First-principles data

According to r2SCAN+rVV10, C9H4BrNS3 (C2/c) has a nitrogen electric field gradient (Vzz) of -7.31 ×10²¹ V/m², a (Vxx − Vyy)/Vzz at the N site of 0.56, an absolute value of the nuclear quadrupole coupling constant of nitrogen of 3.61 MHz, a highest nuclear quadrupole resonance frequency of nitrogen of 3.21 MHz, a bromine electric field gradient (Vzz) of 80.3 ×10²¹ V/m² and a (Vxx − Vyy)/Vzz at the Br site of 0.08.

According to r2SCAN, Ti6CrBi2 (P-62m) has a chromium electric field gradient (Vzz) of 7.50 ×10²¹ V/m², a (Vxx − Vyy)/Vzz at the Cr site of 0.02, an absolute value of the nuclear quadrupole coupling constant of chromium of 27.2 MHz, a highest nuclear quadrupole resonance frequency of chromium of 13.6 MHz, a bismuth electric field gradient (Vzz) of 18.1 ×10²¹ V/m² and a (Vxx − Vyy)/Vzz at the Bi site of 0.16.